Q: What does PBEsol on r2SCAN geometries give for cobalt at an interstitial site in Nb2N in P-31m, #162 (remark: not checked against measurements)?
A: The solution energy of Co relative to bulk Co is 3.30 eV.

Q: What does optB86b-vdW on r2SCAN geometries give for silicon on the tungsten site in WN in Pm-3m, #221 (remark: not checked against measurements)?
A: The dissolution energy of Si with elemental bulk Si and W as reference states is 2.34 eV.

Q: What does rev-vdW-DF2 on r2SCAN+rVV10 geometries give for one NH3 molecule in Si36O75H6 model of amorphous SiO2 with a 1:6 OH-to-Si ratio (most favorable site in one cell, center to nearest glass atom 2.4 Å before insertion, shortest contact after insertion 1.62 Å for N–H) (remark: not checked against measurements; the glass is a bond-switching model)?
A: The insertion energy (from the gas phase, negative when bound) is -0.80 eV.

Task: estimate the PBEsol on r2SCAN geometries result for an additional tin atom in the amorphous WN matrix (starting positions at the largest voids, after relaxation, mean over sites) (remark: not checked against measurements; a learned potential made the glass; the glass settled further at some sites).
Answer: solution energy relative to bulk Sn 1.57 eV

Task: estimate the HSE06 on r2SCAN geometries result for an additional zinc atom in the amorphous Si4O5N2 matrix (charge state q = +2, electron chemical potential at midgap, average over the cells' most stable sites) (remark: not checked against measurements; a learned potential made the glass).
Answer: dissolution energy with respect to a free Zn atom 0.82 eV

Task: estimate the r2SCAN+rVV10 on rescaled r2SCAN geometries result for hydrogen at an interstitial site in ZrSi2 in Cmcm, #63 (minimum-energy configuration, H uptake from H2 gas) (remark: not checked against measurements).
Answer: energy of solution ΔE_sol (ZPE not included) 0.95 eV and E_sol incl. r2SCAN ZPE 1.01 eV

Q: What does DFT (r2SCAN) give for Mo dissolved interstitially in a-SiCN:H with 39% H (charge state q = +3, electron chemical potential at midgap, average over the cells' most stable sites) (remark: not checked against measurements; the glass is a bond-switching model; the glass settled further in some cells)?
A: The solution energy relative to bulk Mo is 7.74 eV and the dissolution energy with respect to a free Mo atom is 2.13 eV.

Q: What does optB86b-vdW on r2SCAN geometries give for nickel at an interstitial site in TiTaN2 in I4_1/amd, #141 (alloy with ordered site occupancies) (remark: not checked against measurements)?
A: The solution energy of Ni relative to bulk Ni is 5.79 eV.

Q: What does HSE06 on r2SCAN geometries give for amorphous BN (sp²-bonded) containing one interstitial Ca atom (q = 0, ensemble mean over amorphous models, lowest-energy site in each) (remark: not checked against measurements; the glass is a bond-switching model; the guest binds to a flaw of the glass in some cells; the glass settled further in some cells; this method may prefer other sites)?
A: The dissolution energy with respect to a free Ca atom is -4.17 eV.

Task: estimate the r2SCAN+rVV10 on rescaled r2SCAN geometries result for C trapped at a vacancy of Si in TiSi in Pnma (C next to 7 Ti and 2 Si, including the vacancy's formation, C taken from CH4 with release of H2, removed Si referred to the pure element) (remark: not checked against measurements).
Answer: energy of solution ΔE_sol (ZPE not included) 3.27 eV and E_sol incl. r2SCAN ZPE 2.65 eV

Task: estimate the DFT (r2SCAN) result for Al on N's site in TiN in Fm-3m (rich limits set by the pure elements or spontaneous vacancies, ignoring other compounds) (remark: not checked against measurements).
Answer: Al impurity formation energy in the Ti-rich limit, referenced to bulk Al 6.28 eV and Al impurity formation energy in the N-rich limit, referenced to bulk Al 8.49 eV

Task: estimate the rev-vdW-DF2 on r2SCAN+rVV10 geometries result for one H2 molecule in vitreous Al3O3N (most favorable site in one cell, center to nearest glass atom 2.27 Å before insertion, shortest contact after insertion 2.07 Å for H–O) (remark: not checked against measurements; a learned potential made the glass; for the intact gas, which may also react with the glass).
Answer: insertion energy (from the gas phase, negative when bound) 0.44 eV

Q: What does RPBE on r2SCAN geometries give for cobalt on the nickel site in NiSi in Pnma, #62 (element-rich limits at μi = μi(pure element) or where a vacancy formation energy reaches zero, other compounds neglected) (remark: not checked against measurements)?
A: The Co impurity formation energy in the Ni-rich limit, referenced to bulk Co is -0.17 eV and the Co impurity formation energy in the Si-rich limit, referenced to bulk Co is -1.10 eV.

Task: estimate the PBEsol on r2SCAN geometries result for Al on N's site in Nb4N3 in I4/mmm (the lowest of the inequivalent sites) (remark: not checked against measurements).
Answer: dissolution energy of Al with bulk Al and N2 as reference states 7.58 eV

Task: estimate the rev-vdW-DF2 on r2SCAN+rVV10 geometries result for one He atom in amorphous Si28B6P4O75 (BPSG, 3 B : 2 P : 14 Si) (most favorable site in one cell, center to nearest glass atom 3.15 Å before insertion, shortest contact after insertion 3.16 Å for He–O) (remark: not checked against measurements; the glass is a bond-switching model).
Answer: insertion energy (from the gas phase, negative when bound) -0.06 eV

Q: What does r2SCAN+rVV10 on r2SCAN geometries give for an additional scandium atom in the amorphous Al2O3 matrix (charge state q = +3, electron chemical potential at midgap, average over the cells' most stable sites) (remark: not checked against measurements; a learned potential made the glass)?
A: The solution energy relative to bulk Sc is -3.63 eV and the dissolution energy with respect to a free Sc atom is -7.82 eV.

Q: What does PBEsol on r2SCAN geometries give for an extra Cu atom in amorphous In2O3 (charge +2, Fermi level at mid-gap, mean over cells' lowest sites) (remark: not checked against measurements; a learned potential made the glass)?
A: The solution energy relative to bulk Cu is -1.08 eV and the dissolution energy with respect to a free Cu atom is -5.16 eV.

Q: What does DD-PBE0 on r2SCAN geometries give for an extra Al atom in porous organosilicate glass (SiCOH) with two methyl groups to three Si (charge +2, Fermi level at mid-gap, mean over cells' lowest sites) (remark: not checked against measurements; the glass is a bond-switching model)?
A: The dissolution energy with respect to a free Al atom is -1.43 eV.

Q: What does RPBE on r2SCAN geometries give for Mg on Ni's site in NiAl in Pm-3m (remark: not checked against measurements)?
A: The dissolution energy of Mg with elemental bulk Mg and Ni as reference states is 2.00 eV.

Q: What does rev-vdW-DF2 on r2SCAN+rVV10 geometries give for one He atom in vitreous InGaZnO4 (most favorable site in one cell, center to nearest glass atom 1.35 Å before insertion, shortest contact after insertion 2.55 Å for He–O) (remark: not checked against measurements; a learned potential made the glass; bonds of the glass change)?
A: The insertion energy (from the gas phase, negative when bound) is 0.25 eV.

Q: What does DFT (r2SCAN) give for copper on the molybdenum site in MoC in P-6m2, #187 (remark: not checked against measurements)?
A: The dissolution energy of Cu with elemental bulk Cu and Mo as reference states is 4.16 eV.

Q: What does r2SCAN+rVV10 on rescaled r2SCAN geometries give for B trapped at a vacancy of W in WSi2 in I4/mmm, #139 (B coordinated by 4 Si and 3 W, vacancy formation energy included, B referenced to α-rhombohedral boron and removed W to elemental W) (remark: not checked against measurements; vacancy energies converge slowly with the cell's size in this crystal)?
A: The energy of solution ΔE_sol (ZPE not included) is 5.27 eV.

Task: estimate the DFT (r2SCAN) result for an additional lead atom in the amorphous Al2O3 matrix (charge state q = +1, electron chemical potential at midgap, average over the cells' most stable sites) (remark: not checked against measurements; a learned potential made the glass; the glass settled further in some cells).
Answer: solution energy relative to bulk Pb 2.62 eV and dissolution energy with respect to a free Pb atom -0.19 eV

Task: estimate the RPBE on rescaled r2SCAN geometries result for F trapped at a vacancy of Ti in TiSi2 in Fddd, #70 (F with 1 Si and 1 Ti neighbors, including Ti vacancy formation, chemical potentials from gaseous F2 for F and the pure element for Ti) (remark: not checked against measurements).
Answer: energy of solution ΔE_sol (ZPE not included) 2.36 eV and E_sol incl. r2SCAN ZPE 2.39 eV

Task: estimate the r2SCAN on r2SCAN+rVV10 geometries result for one Ar atom in vitreous TiO2 (most favorable site in one cell, center to nearest glass atom 2.11 Å before insertion, shortest contact after insertion 2.61 Å for Ar–O) (remark: not checked against measurements; a learned potential made the glass).
Answer: insertion energy (from the gas phase, negative when bound) 1.47 eV

Task: estimate the rev-vdW-DF2 on r2SCAN+rVV10 geometries result for one HF molecule in amorphous Si4O5N2 (at one cell's lowest site, centred 2.57 Å from the nearest atom of the undisturbed glass, closest contact H to O 1.63 Å) (remark: not checked against measurements; a learned potential made the glass; for the intact gas, which may also react with the glass).
Answer: insertion energy (from the gas phase, negative when bound) -0.50 eV

Task: estimate the DFT (r2SCAN) result for oxygen at an interstitial site in TiB2 in P6/mmm, #191 (O absorbed from O2 gas into its preferred site, coordinated to 1 B) (remark: not checked against measurements).
Answer: energy of solution ΔE_sol (ZPE not included) 2.44 eV and solution energy E_sol including zero-point energy 2.52 eV

Task: estimate the PBE0-D3(BJ) on r2SCAN+rVV10 geometries result for one N2 molecule in vitreous HfSiO4 (most favorable site in one cell, center to nearest glass atom 2.74 Å before insertion, shortest contact after insertion 2.69 Å for N–O) (remark: not checked against measurements; a learned potential made the glass).
Answer: insertion energy (from the gas phase, negative when bound) 0.01 eV

Q: What does HSE06 on r2SCAN geometries give for interstitial Mo in a-SiN:H with 20 at.% H (charge state q = +2, electron chemical potential at midgap, average over the cells' most stable sites) (remark: not checked against measurements; the glass is a bond-switching model; the glass settled further in some cells)?
A: The dissolution energy with respect to a free Mo atom is -1.44 eV.

Q: What does PBEsol on r2SCAN geometries give for a substitutional aluminum atom in Os in P6_3/mmc, #194 (remark: not checked against measurements)?
A: The solution energy of Al relative to bulk Al is -0.01 eV.

Task: estimate the PBE0-D3(BJ) on r2SCAN+rVV10 geometries result for one HF molecule in vitreous SiO2 (most favorable site in one cell, center to nearest glass atom 2.57 Å before insertion, shortest contact after insertion 1.66 Å for H–O) (remark: not checked against measurements; a learned potential made the glass).
Answer: insertion energy (from the gas phase, negative when bound) -0.40 eV

Q: What does PBEsol on r2SCAN geometries give for copper on the phosphorus site in MoP in P-6m2, #187 (remark: not checked against measurements)?
A: The dissolution energy of Cu with elemental bulk Cu and P as reference states is 2.66 eV.